[r2SCAN+U+rVV10 shifted to the HSE06 gap] NiNpCl₆ [P3̄1m, #162]: optical absorption edge at 1 μm⁻¹ (direct transitions only) = 3.72 eV, calculated onset–gap separation (E_onset − E_gap) = 0.33 eV, optical absorption edge at 10 μm⁻¹ (direct transitions only) = 4.45 eV, α at 589 nm (direct transitions only) = 0.00 per μm, ideal PCE at 0.5 μm absorber thickness (direct transitions only) = 0.4 %
[r2SCAN+rVV10] C18H42O2OsP2 [P-1]: G-modulus = 6.4 GPa, elastic modulus (E) = 16.4 GPa, Poisson's ratio σ = 0.27, crystal density = 1.72 g/cm^3, hydrostatic bulk modulus = 11.5 GPa, universal anisotropic index = 2.6
[DFT (r2SCAN)] Ni9Si4B2 [I-42m]: absorptive part of the interband relative permittivity at 0.5 eV = 45, absorptive part of the interband relative permittivity at 0.75 eV = 27, absorptive part of the interband relative permittivity at 1 eV = 30, absorptive part of the interband relative permittivity at 1.25 eV = 32, absorptive part of the interband relative permittivity at 1.5 eV = 25, absorptive part of the interband relative permittivity at 2 eV = 20
[DFT (r2SCAN)] HfRhP [Pnma, #62]: volume = 14.9 Å³ per atom
[DFT (r2SCAN)] La₅CoSn [P4/mmm, #123]: second-order elastic constant C11 = 61.2 GPa, second-order elastic constant C12 = 38.5 GPa, second-order elastic constant C13 = 24.4 GPa, second-order elastic constant C33 = 67.7 GPa, second-order elastic constant C44 = -0.2 GPa, second-order elastic constant C66 = 36.4 GPa
[r2SCAN+rVV10] La₅Y₃As₈ [R3̄m, #166]: spectral position of the reflectivity minimum = 520 nm, minimum reflectance of the dip = 32 %
[r2SCAN+rVV10] HgGe₂S₂ [R3̄m, #166]: me* (DOS) = 0.93 m_e, CB effective density of states at room temperature = 2.2e+19 per cm³, CB1–CB2 separation = 0.34 eV, mh* = 0.50 m_e, hole DOS mass mdh = 1.6 m_e, hole effective density of states (Nv) at room temperature = 5.1e+19 per cm³
[r2SCAN+U] Ni₂CoTeO₆ [R3, #146]: mean Ni Bader volume = 8.9 Å^3, mean Co Bader volume = 9.3 Å^3, mean Te Bader volume = 8.7 Å^3, mean O Bader volume = 11.6 Å^3
[r2SCAN+rVV10] Tl₂Pb₃US₆ [C2/m, #12]: volume = 27.1 Å³ per atom
[DFT (r2SCAN)] ZrAu₄Ga₂ [R3̄m, #166]: bulk elastic modulus = 120 GPa
[hybrid DFT (HSE06)] CaVSeO₆ [P3̄1c, #163]: calculated smallest direct band-gap energy Eg,dir = 2.83 eV
[r2SCAN+rVV10] Tl2HI2 [C2/m]: me* = 0.49 m_e
[r2SCAN+rVV10 shifted to the HSE06 gap] C16H11ClO2 [P-1]: long-wavelength refractive index = 1.86, ε_inf = 3.46, refractive index n (λ = 589 nm) = 1.93, Δn(λ → ∞) = 0.314, optical birefringence at 589 nm = 0.374, Abbe number (νd) = 15
[r2SCAN+rVV10] FrCuCrTe₃ [P2₁/m, #11]: NN Cu–Te separation = 2.59 Å, NN Cr–Te separation = 2.73 Å, NN Fr–Te separation = 3.83 Å
[DFT (r2SCAN)] ZrRuPdIn [F4̄3m, #216]: unscreened plasma energy of the conduction electrons = 4.49 eV, lowest-energy plasmon = 13.65 eV, αs (opaque sample) = 47 %, visible light transmission (VLT) through a 10 nm film = 25 %, average interband dielectric loss factor ε″ over the 800–2500 nm band = 25
[DFT (r2SCAN)] Nb₄In₂CN [P3̄m1, #164]: electronic density of states at the Fermi level N(EF) = 0.51 per eV per atom
[DFT (r2SCAN)] In₂Ga₃Sn₂ [P1̄, #2]: In 5s contribution to N(EF) in states per eV per In atom = 0.096, In 5p contribution to N(EF) in states per eV per In atom = 0.22, Ga 4s contribution to N(EF) in states per eV per Ga atom = 0.059, Ga 4p contribution to N(EF) in states per eV per Ga atom = 0.22, Sn 5s contribution to N(EF) in states per eV per Sn atom = 0.061, Sn 5p contribution to N(EF) in states per eV per Sn atom = 0.37
[r2SCAN+U] murdochite-type Mg₆MnO₈: paramagnetic Curie temperature θp = -13 K
[DFT (r2SCAN)] sodium molybdate [Fddd, #70]: energy separation ΔE to the next valence band = 0.00 eV
[r2SCAN+rVV10] CaGa₂Te₄ [Cccm, #66]: B/G = 1.74, vl = 3.23 km s⁻¹, sound velocity vT (shear mode) = 1.84 km s⁻¹, average sound velocity = 2.05 km s⁻¹, Debye temperature θD = 194 K, minimum phonon thermal conductivity = 0.39 W/mK
[DFT (r2SCAN)] CsH₂F₃ [P2₁2₁2₁, #19]: formation energy relative to the convex hull = 0.0 meV atom⁻¹, cohesive energy of the solid = 3.54 eV/atom, crystal density = 3.35 g/cm^3
[DFT (r2SCAN)] Sr₃IrGa₃ [C2/m, #12]: volume = 27.1 Å³ per atom
[DFT (r2SCAN)] Hf₂TaAl [P4/mmm, #123]: CIELAB lightness L* = 74, CIELAB red-green coordinate a* = 2, b* value = -5, chroma C* = 5
[DFT (r2SCAN)] Sr3BiRhO6 [R-3c]: band-gap shift per unit pressure = 11.6 meV/GPa, calculated change in band gap per unit volumetric strain = -1.30 eV, calculated V(∂Eg^dir/∂V) = -1.48 eV, hydrostatic bulk modulus = 112 GPa
[r2SCAN shifted to the HSE06 gap] LiP₇ [I4₁/acd, #142]: long-wavelength refractive index = 2.88, ε_inf = 8.30, refractive index n (λ = 589 nm) = 3.24, Δn(λ → ∞) = 0.284, optical birefringence at 589 nm = 0.454, optical absorption edge at 1 μm⁻¹ (direct transitions only) = 2.49 eV
[r2SCAN+rVV10] Rb2LiAsI6 [I4]: size of the Li NMR quadrupolar coupling CQ = 0.029 MHz, frequency of the uppermost Li NQR line = 0.014 MHz, main component Vzz of the EFG tensor at As = 0.99 ×10²¹ V/m², As quadrupolar asymmetry parameter ηQ = 0.00, size of the As NMR quadrupolar coupling CQ = 7.42 MHz, frequency of the uppermost As NQR line = 3.71 MHz
[r2SCAN+rVV10] La4GeS3 [I4/mmm]: electronic density of states at the Fermi level N(EF) = 0.37 per eV per atom
[DFT (r2SCAN)] VRuGe [P3̄m1, #164]: saturation magnetic polarisation Js = 0.15 T, P(EF) = -25 %
[DFT (r2SCAN)] Ca₂Ag₃Zn [Cm, #8]: G-modulus = 19.2 GPa, elastic modulus (E) = 51.5 GPa, Poisson's ratio σ = 0.34, crystal density = 5.79 g/cm^3, hydrostatic bulk modulus = 53.7 GPa, universal anisotropic index = 0.35
[DFT (r2SCAN)] Mg2Ag3Zn [Cmmm]: unscreened plasma energy of the conduction electrons = 7.65 eV, minimum Drude plasma frequency over polarization directions = 7.37 eV, lowest-energy plasmon = 8.04 eV, localized surface plasmon resonance quality factor −ε1/ε2 at 633 nm = 0.83, αs (opaque sample) = 20 %, visible light transmission (VLT) through a 10 nm film = 27 %
[r2SCAN+rVV10 shifted to the HSE06 gap] K2Hg3Ge2Se8 [Aea2]: index of refraction along a at a wavelength of 589 nm = 2.87, index of refraction along b at a wavelength of 589 nm = 2.90, real part of the refractive index for E ∥ c at 589 nm = 2.53
[DFT (r2SCAN)] Y₆RuRh₅ [Cmmm, #65]: spectral width of the indefinite-permittivity range = 0.00 eV, average interband dielectric loss factor ε″ over the 800–2500 nm band = 35